{"formula": "product complex of the gas-phase ligand exchange PtF6 + SiH3N(CH3)2 → Pt(N(CH3)2)F5 + SiH3F", "case": "triplet multiplicity", "xc": "ωB97X-D3(BJ)", "interatomic distance R(Pt-F) for the bond cleaved during the reaction [angstrom]": 3.67, "Mayer bond index of the Pt-F bond that the reaction cleaves": 0.00, "interatomic distance R(Si-N) for the bond cleaved during the reaction [angstrom]": 4.09, "Mayer bond index of the Si-N bond that the reaction cleaves": 0.00, "r(Pt–N) for the bond made in the reaction [angstrom]": 2.00, "Pt-N MBO (bond formed on reaction)": 0.68}